DFT results

r2SCAN run on Li₃MgFe₄As₄ in Pmm2, orthorhombic finished: crystallographic density D_x = 4.97 g/cm³, energy above the lowest-energy combination of other phases = 15 meV/atom, cohesive energy = 3.52 eV per atom
r2SCAN run on CuCr₅S₈ in I4̄m2, tetragonal finished: crystallographic density D_x = 3.91 g/cm³, energy above the lowest-energy combination of other phases = 15 meV/atom, cohesive energy = 4.17 eV per atom, density of states at the Fermi energy = 0.29 per eV per atom
r2SCAN run on Ruddlesden-Popper Sr3Mo2O7 in I4/mmm finished: magnitude of the largest tight-binding hopping matrix element of the frontier d bands = 0.425 eV, variation in orbital energy among the frontier d orbitals = 0.03 eV, frontier d-band width W = 3.75 eV, dimensionality of the network of ions linked by large transfer integrals = 2
r²SCAN+rVV10 run on CdI2-type NiO₂ finished: bulk modulus B_0 = 85 GPa